Calculated properties

bare Mo(110), reaction MoCl5 → MoCl4* + Cl* at a full inhibitor layer of pentanenitrile (bound by BuCN → C5H8N* + ½ H2; 2.6 per nm²), less one molecule per cell,, 1.54 nm² cell by r2SCAN+rVV10 => q$_B$(reacting Cl, TS) from Bader charge analysis -0.60 e